Computed values

r2SCAN+rVV10//rev-vdW-DF2 predicts that the dissociation of adsorbed CHNHC into adsorbed CHNC and H on the Co/Si-terminated CoSi2(110) surface (remark: the same calculation in rev-vdW-DF2 missed its lab check) has an energy barrier for the surface reaction from the adsorbed initial state of 0.70 eV.